Computed values

silicon-I, Te at a substitutional site complexed with Sb at a substitutional site ($\mathrm{Te_{Si}}$–$\mathrm{Sb_{Si}}$), spin state with total moment 0 μB for defect charge +1 and 1 μB for defect charge 0
functional: HISS
remark: it has rearranged away from the named sites; depends on the cell's size
generalized coordinate change ΔQ, charge states +1/0: 0.76 amu^½ Å
ΔR$_{max}$ between charge states +1 and 0: 0.05 Å

bare β-Ga$_{2}$O$_{3}$ (010) surface, C atom (bonded to H and 2 C, and to Ga of the surface) of intact adsorbed acetylacetone (enol), surface concentration Γ = 0.73 nm⁻²
functional: HSE06 ΔSCF on r²SCAN+rVV10 geometries
remark: not checked against measurements; the surface is metastable, as it has a lower form; at best metastable, as a reacted form is lower; a bond of the surface opens
C 1s XPS chemical shift vs. C bonded to H and 2 C in the free acetylacetone (Hacac) molecule: -0.14 eV

PH3 adsorbed on GaN(0001), with three F for every four top Ga atoms, coverage 0.95 per nm², intact
functional: r²SCAN+rVV10
remark: not checked against measurements; the slab has an unscreened polarization field; a bond of the surface opens
adsorption energy, defined as E(adsorbate/surface) − E(surface) − E(free adsorbate): -1.79 eV

monoclinic hafnium oxide, Zr incorporated on the Hf sublattice complexed with Ti incorporated on the Hf sublattice ($\mathrm{Zr_{Hf}}$–$\mathrm{Ti_{Hf}}$), charge -1, spin 1/2, about C1 symmetry, nucleus: Zr with 7 O at 2.03 to 2.29 Å, part of the defect, 3.85 Å from the atom with the most spin
functional: hybrid DFT (HSE06)
spin density integrated over the atom's Voronoi cell: 0.003 electrons
N$_{d}$↑ − N$_{d}$↓ in the atom's PAW sphere: 0.003 electrons

thermal ALD of Co on Co(0001) from CoCl2, then SiH4, doses: 10 Pa for 2 s then 100 Pa for 10 s, with 5 s purges
functional: a mean-field microkinetic model on optB88-vdW//rev-vdW-DF2 (worse than guessing on published processes)
remark: this model missed its lab check; growth may be false or begin too cold, as the functionals may put it too far downhill; some by-products' volatility is assumed; self-limited growth
net Co deposition per ALD cycle at 100 °C: 23 atoms/nm²
net Co deposition per ALD cycle at 200 °C: 23 atoms/nm²
net Co deposition per ALD cycle at 300 °C: 24 atoms/nm²
net Co deposition per ALD cycle at 400 °C: 28 atoms/nm²

Zn_Al defect near the interface between amorphous Al$_{2}$O$_{3}$ and the amorphous InGaZn$_{4}$O$_{7}$ beneath it, within a-Al$_{2}$O$_{3}$, 1.9 Å beyond interface 2, first shell of 5 O
functional: hybrid DFT (HSE06)
remark: one site in one model
net spin magnetic moment in charge state -1: 0.00 μ_B
nearest-neighbour distance of the Zn atom (Zn–O), q = -1: 1.979 Å
IAO charge of the Zn atom, charge state -1: 1.53 e

NH$_{2}$/NH-terminated β-Si$_{3}$N$_{4}$(0001) (6.0 NH$_{2}$ nm⁻², 6.0 NH nm⁻²), band of the symmetric C-H stretch of CH3 bonded to N (2 modes per cell) at the reacting site after the step N-Hf(NH2)(NMe2)2* + NH3 → N-Hf(NH2)2(NMe2)* + HNMe2 (earlier: Hf(NMe2)4 binds at N-H and loses NMe2 as HNMe2, then NH3 replaces the grafted group's NMe2 with NH2, releasing HNMe2), cell area 1.5 nm²
functional: DFT-PBEsol
remark: such values missed their lab check in r2SCAN+rVV10; another conformer than in r2SCAN+rVV10; the product may have lower forms
harmonic vibrational frequency (intensity-weighted average): 2842 cm^-1

layered hexagonal Al$_{0.75}$Sc$_{0.25}$N with its layers held flat and As on 8.33% of the anion sites, cell and ions relaxed to zero stress, single Al$_{36}$Sc$_{12}$N$_{44}$As$_{4}$ SQS cell
functional: DFT (r2SCAN)
remark: not checked against measurements
cell parameter a: 3.454 Å
lattice constant c: 4.458 Å

fifth transition state in the aqueous cleavage of the Si-H bond of SiH2(NH2)-H (a cluster model of hydrogen-rich nitride or polysilazane) by OH⁻, 3 further explicit waters, etchant at 1 mol/L, associative path; at this point: Si-N breaks and 2 H transfers
functional: B3LYP-D4/C-PCM
Si–H distance to the leaving group: 4.825 Å
magnitude of the unstable-mode frequency: 1319 cm^-1

pristine GaAs (110) facet, Zr atom (bonded to 3 N and 5 C, and to As of the surface) of intact adsorbed ZrCp(NMe2)3, surface concentration Γ = 0.74 nm⁻²
functional: r²SCAN+rVV10
length of the shortest zirconium–nitrogen bond: 2.03 Å
maximum Zr–N bond length: 2.38 Å
length of the shortest zirconium–carbon bond: 2.52 Å
maximum Zr–C bond length: 2.57 Å
adsorbate–surface Zr–As bond length: 3.26 Å
height h above the top non-H atom of the adsorbate-free slab: 3.0 Å

gaseous CrCpF⁺, quartet, cation of: (cyclopentadienyl)fluorochromium
functional: ωB97X-D3(BJ)
net Hirshfeld charge on the Cr atom: 0.85 e
Hirshfeld fragment charge of Cp: 0.41 e
net Hirshfeld charge on the F atom: -0.26 e
Cr Hirshfeld spin population: 3.01
Hirshfeld spin density on the cyclopentadienyl ligand: -0.07
F Hirshfeld spin population: 0.06

the product complex of the gas-phase abstraction TaH3Cp2 + Cl → TaH2Cp2 + HCl, doublet
functional: ωB97M-V//ωB97X-D3(BJ)
remark: not checked against measurements; strong spin-orbit coupling is left out
enthalpy relative to the separated reactants at 298 K: -202.7 kJ/mol

Al$_{2}$O$_{3}$ layer on the (001) surface of silicon, O vacancy (charge 0; 4.3 Å into the amorphous Al2O3 from the interface; nearest its centre are Al at 1.5 Å, Al at 1.6 Å and Al at 1.8 Å) in a stack
functional: PBEsol on HSE06 geometries
remark: atoms' shifts narrowly missed their lab check; one small model of the interface
defect-induced Al 2p BE shift in the initial-state approximation (one atom, 1.5 Å from the defect center): -0.02 eV
defect-induced Al 2p BE shift in the initial-state approximation (one atom, 1.6 Å from the defect center): 0.08 eV
defect-induced Al 2p BE shift in the initial-state approximation (one atom, 1.8 Å from the defect center): 0.27 eV
mean initial-state O 1s core-electron binding energy shift (ΔCEBE) induced by the defect on 2 atoms lying 2.5 Å from its centre, the lower in value of 2 classes at that radius: 0.01 eV
defect-induced O 1s core-level binding energy shift (initial-state approximation, mean of 2 atoms at 2.5 Å from the defect centre, higher-valued of 2 groups there): 0.30 eV
change in O 1s binding energy on introducing the defect (initial-state model, 2-atom average at 2.7 Å from the defect centre): 0.03 eV

alpha-quartz silica [#154], Cu interstitial defect complexed with Hf incorporated on the Si sublattice ($\mathrm{Cu_{i}}$–$\mathrm{Hf_{Si}}$), charge +2, spin 1/2, about C1 symmetry, nucleus: Cu with 4 O at 1.89 to 2.24 Å, part of the defect and with the most spin
functional: r²SCAN on HSE06 geometries
remark: not checked against measurements
copper-63 quadrupolar coupling constant: -67.4 MHz

Ir [Fm-3m], Mn-N pair (Mn on Ir's site and interstitial N), 108-site supercell, 4.22 Å apart, sharing 1 host neighbour, N beside 4 Ir
functional: DFT (r2SCAN)
remark: not checked against measurements; the functionals find different magnetic states
E$_{b}$ (positive if bound): 0.057 eV

aqueous cleavage of the Si-Si bond of SiF$_{2}$-Si on an edge of a ten-atom silicon cage capped with H, as on a (100) face (a cluster model of silicon), by water (helped by H$_{3}$PO$_{4}$), 1 M etchant, 3 more waters treated explicitly, associative channel
functional: ωB97M-V/SMD//B3LYP-D4
remark: this method missed its lab check
Gibbs free energy of the reactant complex relative to the separated reactants at 25 °C: 20.8 kJ/mol
free energy of TS1 with respect to the isolated reactants at 25 °C (Si–O formation with 2 H transfers): 64.2 kJ/mol
G(adduct intermediate) − G(separated reactants) at 25 °C: 36.7 kJ/mol
ΔG(TS2) vs. separated reactants (Si–Si cleavage, 2 H transfers, 25 °C): 78.7 kJ/mol
ΔG(separated reactants → product complex) at 25 °C: -69.7 kJ/mol

monoclinic ZrO2 [P21/c], Ni on Zr's site, charge +2, spin 1, about C1 symmetry, nucleus: Ni with 6 O at 1.84 to 2.00 Å, part of the defect, 1.92 Å from the atom with the most spin
functional: PBEsol on HSE06 geometries
remark: transition-metal guests' couplings missed their lab check; a lower, rearranged state exists; the orbital term is left out, and may be large
⁶¹Ni anisotropic hyperfine interaction constant b (A$_{∥}$ = a + 2b): 2.18 MHz

TS1 for In–O cleavage by H$_{3}$PO$_{4}$ in the In$_{2}$O$_{3}$ cluster model InCl$_{2}$(H$_{2}$O)-OIn(OH)$_{2}$(H$_{2}$O) in aqueous solution, 3 further explicit waters, etchant at 1 mol/L, a path on which the metal first binds the new group; at this point: In-O forms and H transfer
functional: ωB97M-V/SMD//B3LYP-D4
Wiberg bond index of the In–O bond to the leaving group: 0.43
IAO atomic charge at the In centre: 1.32 e
q$_{IAO}$(leaving O): -0.89 e
Wiberg bond index (WBI) for the incipient In–O bond: 0.07

bare Ti(0001) surface, Cl atom (bonded to 3 Ti of the surface) of reacted SiMe3Cl (split into C3H7Si (on Ti), 2 × H (on Ti) and Cl (on Ti)), surface concentration Γ = 0.84 nm⁻²
functional: r²SCAN+rVV10
remark: other products may be lower
distance from Cl to the nearest surface Ti atom: 2.49 Å
longest adsorbate–surface Cl–Ti bond: 2.54 Å
height h above the top non-H atom of the adsorbate-free slab: 1.9 Å

(CH3)2NNH2 on the (110) surface of molybdenum precovered with 5.3 iodine atoms per nm², 1.12 nm² cell
functional: r²SCAN+rVV10//rev-vdW-DF2
remark: the same calculation in rev-vdW-DF2 missed its lab check on clean surfaces
energy of adsorption (negative = exothermic): -1.13 eV
change in E$_{ads}$ with respect to the pristine surface (positive = less strongly bound): 0.84 eV

gaseous CuCl(NMe3), name: chloro(trimethylamine)copper
functional: B2GP-PLYP-D3(BJ)//ωB97X-D3(BJ)
remark: not checked against measurements; the ion is at best metastable
vertical detachment energy (VDE) of the anion as a loosely bound fragment complex: 1.60 eV

amorphous ternary oxide containing gallium and zinc in a mole ratio of 5 to 1, Ga atom (bonded to 4 O at 1.81 to 1.90 Å) (the higher in coupling of 2 such), defect-free, melt-quenched sample 7
functional: DFT (r2SCAN)
remark: such values missed their lab check; a learned potential made the glass
⁷¹Ga C_Q: 18.6 MHz
quadrupolar asymmetry parameter η$_{Q}$: 0.65

hydroxylated α-Al$_{2}$O$_{3}$(0001) with 15.3 bridging OH per nm², reaction O-H* + O-Ti(OH)3* → (O)2Ti(OH)2* + H2O (condensation; following O-H* + TiCl4 → O-TiCl3* + HCl and then O-TiCl3* + H2O → O-TiCl2(OH)* + HCl and then O-TiCl2(OH)* + H2O → O-TiCl(OH)2* + HCl and then O-TiCl(OH)2* + H2O → O-Ti(OH)3* + HCl; the grafted Ti is bonded to one O and two OH of the surface), 1.37 nm² supercell
functional: HSE06-D3(BJ)//r²SCAN+rVV10
E$_{LUMO}$ − E$_{vac}$ of the slab after reaction, with any gaseous byproduct removed: -1.19 eV

sphalerite-type cadmium telluride, Te vacancy complexed with As incorporated on the Te sublattice ($\mathrm{V_{Te}}$–$\mathrm{As_{Te}}$), q = +1
functional: DFT (r2SCAN)
remark: such values missed their lab check, which had only other elements
Cd 3d XPS binding energy shift from the pristine host (initial-state approximation, one atom 5.6 Å away from the defect center): 0.70 eV
initial-state Te 3d core-level binding-energy shift relative to the perfect crystal, averaged over 4 atoms 6.1 Å from the defect center: 0.06 eV
initial-state Te 3d core-level binding-energy shift relative to the perfect crystal, averaged over 4 atoms 6.2 Å from the defect center: 0.40 eV
Te 3d XPS binding energy shift from the pristine host (initial-state approximation, one atom 6.9 Å away from the defect center): 0.03 eV
Te 3d XPS binding energy shift from the pristine host (initial-state approximation, one atom 7.0 Å away from the defect center): 0.42 eV

CH$_{2}$CCHCHCHCCH adsorbed on the Rh(100) surface
functional: rev-vdW-DF2
remark: this method missed its lab check
energy of adsorption (negative = exothermic): -6.59 eV
formation energy referenced to gas-phase CH$_{4}$ and H$_{2}$: 5.07 eV

TiN(001)/a-Ta$_{2}$O$_{5}$/TiN(001) stack with 5.2 extra O atoms per nm², O atom (bonded to 2 Ta at 1.90 to 2.05 Å with an angle of 130°; 1.8 Å from the defect's centre; 3.2 Å into the amorphous Ta2O5 from the electrode's outer plane) at an O vacancy (1.9 Å into the amorphous Ta2O5 from the electrode's outer plane) in a stack
functional: LAK ΔSCF on r²SCAN geometries
remark: atoms' shifts narrowly missed their lab check; one small model of the interface; a lower structure may be missing; the oxide's binding energies are probably too high
O 1s BE (vs. E$_{F}$, calibrated to one measured line): 530.20 eV

Co interstitial in a-ZrSiO$_{4}$, energetically preferred site of each cell, arithmetic mean over cells
functional: r²SCAN+rVV10 on r²SCAN geometries
remark: not checked against measurements; a learned potential made the glass
(2+/3+) level relative to the valence band maximum: 0.40 eV
(+/2+) level relative to the valence band maximum: 2.75 eV

antipolar orthorhombic (Pbca) HfO2 with La on 6.25% of the cation sites, compensating vacancies on 1.56% of the O sites and uncompensated vacancies on 3.12% of the O sites, stress-free, one quasi-random Hf30La2O61 cell
functional: HSE06 on r²SCAN+rVV10 geometries
remark: not checked against measurements
highest occupied electronic level measured from that of the polar Pca2_1 structure, with energies lined up at the anions: 0.15 eV
CBM relative to the polar Pca21 phase's CBM, anion-aligned: 0.14 eV

SiH$_{2}$I$_{2}$ adsorbed on the N(CH$_{3}$)$_{2}$-precovered Si-terminated Mo$_{3}$Si(110) surface (3.7 N(CH$_{3}$)$_{2}$/nm²), surface cell area 1.35 nm²
functional: r²SCAN+rVV10//rev-vdW-DF2
remark: the same calculation in rev-vdW-DF2 missed its lab check on clean surfaces; the layer rearranges into a higher form than its reference, and a lower one may exist; the search may have missed a lower arrangement of the layer
energy of adsorption (negative = exothermic): -1.53 eV

Si interstitial in a-Ta$_{39}$Al$_{14}$N$_{47}$, geometry-optimized from the largest cavities, site average
functional: RPBE on r²SCAN geometries
remark: the same calculation in r2SCAN missed its lab check; a learned potential made the glass; some hops end in hardly any well; single hops understate the barrier to diffusion
migration barrier of the lowest-energy single hop, relative to its starting site: 1.09 eV
solution energy at the saddle point of the lowest-barrier hop, relative to bulk Si: 2.70 eV

RuAl(110) surface carrying 6.0 Cl atoms per nm² on its terrace, etch step *RuCl3 + *Cl → RuCl4(g) (the Ru is an adatom, and takes Cl from the terrace), 1.00 nm² surface cell
functional: transition-state theory on RPBE//r²SCAN+rVV10
remark: not checked against measurements; its electronic state is in doubt; r2SCAN+rVV10's magnetism here may be an artefact; the products lie above the transition state; the saddle may be that of another motion
log10 k for crossing the barrier at 25 °C (k in s⁻¹): 6.4
log10 k for crossing the barrier at 250 °C (k in s⁻¹): 8.9
log10 k for crossing the barrier at 600 °C (k in s⁻¹): 10.3

amorphous ternary oxide containing indium and zinc in a mole ratio of 1 to 5, In atom (bonded to 5 O at 2.08 to 2.24 Å), defect-free, melt-quenched sample 5
functional: HSE06 on r²SCAN geometries
remark: such values missed their lab check, which had only other elements; a learned potential made the glass
¹¹⁵In quadrupole coupling C_Q (eQV_zz/h): -192 MHz